Simulation summary

compound  symmetry  measured  method  remark  formation energy from the elements [eV atom⁻¹]
HfV3Co4Si4  Pm, #6  -  DFT (r2SCAN)  -  -0.61
Cs2CdAsH  P2_1/m, #11  -  PET-OMat-S+D3(BJ) (machine-learned potential)  -  -0.30
Mg2CdHf3N6  P31m, #157  -  DFT (PBEsol)  -  -1.25
Co2PtCu4  P1  -  DFT (PBEsol)  -  0.05
ReW2Ni12  I4/m  -  DFT (r2SCAN)  -  -0.05
Y4Hf2As3P3  Cm  -  PET-OMat-S (machine-learned potential)  -  -1.44
Ag6Cu  R-3m, #166  -  WC  doubtful: it includes the strain energy of another functional's geometry  0.05
Sc4CuTe  P2_1/m, #11  -  hybrid DFT (HSE06)  doubtful: it includes the strain energy of another functional's geometry  -0.49
BaSrTa2N2O4  Cm, #8  -  MACE-MPA-0 (machine-learned potential)  -  -2.49
RuFeSi  Cmcm, #63  -  TM  doubtful: it includes the strain energy of another functional's geometry  -0.46
chalcopyrite AgGaTe2  -  formation enthalpy = -140.2 kJ/mol  MACE-MPA-0 (machine-learned potential)  -  -0.32
Zn4SSePo2  I-42m, #121  -  hybrid DFT (HSE06)  doubtful: it includes the strain energy of another functional's geometry  -0.57